At the PBEsol+U+V (U and V by linear response) level, delafossite CuRhO2 (R-3m) (element: Cu) shows a maximum atomic moment m_max within PBEsol+U+V of 0.00 Bohr magnetons.
At the PBEsol+U+V (U and V by linear response) level, CaVHO2 (P4/mmm) (element: V) shows a maximum atomic moment m_max within PBEsol+U+V of 1.29 Bohr magnetons.
According to PBEsol+U+V (U and V by linear response), monoclinic IrKNaO4 (C2/c) (element: Ir) has a maximum atomic moment m_max within PBEsol+U+V of 0.94 Bohr magnetons.
According to PBEsol+U+V (U and V by linear response), monoclinic Br6Cs7I5V2 (C2/m) (element: V) has a maximum atomic moment m_max within PBEsol+U+V of 2.57 Bohr magnetons.
According to PBEsol+U+V (U and V by linear response), BaFeO2 (P4/mmm) (element: Fe) has a maximum atomic moment m_max within PBEsol+U+V of 3.35 Bohr magnetons.
According to PBEsol+U+V (U and V by linear response), orthorhombic Fe2VO4 (vanadium ferrite) (Imma) (element: Fe) has a maximum atomic moment m_max within PBEsol+U+V of 3.69 Bohr magnetons.
According to PBEsol+U+V (U and V by linear response), tetragonal BaCl4Cr (I4/mcm) (element: Cr) has a maximum atomic moment m_max within PBEsol+U+V of 3.46 Bohr magnetons.
At the PBEsol+U+V (U and V by linear response) level, orthorhombic MnCrO4 (manganese chromate) (Cmmm) (element: Cr) shows a maximum atomic moment m_max within PBEsol+U+V of 2.81 Bohr magnetons.
At the PBEsol+U+V (U and V by linear response) level, monoclinic Ac3Fe4LaO12 (Pm) (element: Fe) shows a maximum atomic moment m_max within PBEsol+U+V of 3.87 Bohr magnetons.
At the PBEsol+U+V (U and V by linear response) level, monoclinic Fe(SO4)F (iron fluorosulfate) (C2/c) shows a maximum atomic moment m_max within PBEsol+U+V of 3.96 Bohr magnetons.
At the PBEsol+U+V (U and V by linear response) level, monoclinic Al3Li5O10V2 (C2/m) (element: V) shows a maximum atomic moment m_max within PBEsol+U+V of 1.53 Bohr magnetons.
According to PBEsol+U+V (U and V by linear response), calcite-type vanadium borate (R-3c) (element: V) has a maximum atomic moment m_max within PBEsol+U+V of 1.61 Bohr magnetons.
At the PBEsol+U+V (U and V by linear response) level, α-manganese dioxide (element: Mn) shows a maximum atomic moment m_max within PBEsol+U+V of 2.75 Bohr magnetons.
At the PBEsol+U+V (U and V by linear response) level, lanthanum orthoferrite (LaFeO3) (element: Fe) shows a maximum atomic moment m_max within PBEsol+U+V of 3.88 Bohr magnetons.
At the PBEsol+U+V (U and V by linear response) level, tetragonal CoO6RuSr2 (I4/m) (element: Co) shows a maximum atomic moment m_max within PBEsol+U+V of 2.90 Bohr magnetons.
According to PBEsol+U+V (U and V by linear response), trigonal Co4O7Sb2 (P3m1) (element: Co) has a maximum atomic moment m_max within PBEsol+U+V of 2.54 Bohr magnetons.